Computed values

- CoPt, (001) film, about 7 Å thick, with Rh for the outermost Pt: r2SCAN+SOC largest local spin magnetic moment μ_spin 2.053 Bohr magnetons, magnitude of the largest atomic orbital magnetic moment 0.078 Bohr magnetons
- monoclinic MgCd2STe2 (010) surface (Cm, No. 8), film thickness 4.4 Å: DFT-HSE06 mean nearest-neighbour distance 2.533 Å, geometric slab thickness excluding atomic radii 3.080 Å, shortest interatomic contact 2.379 Å